{"compound": "C14H15ClN2OPd", "space_group": "P-1", "method": "r2SCAN+rVV10", "E_f [eV per atom]": -0.09}
{"compound": "YPd9Zn2", "space_group": "P4/mmm, tetragonal", "method": "r2SCAN", "E_f [eV per atom]": -0.49}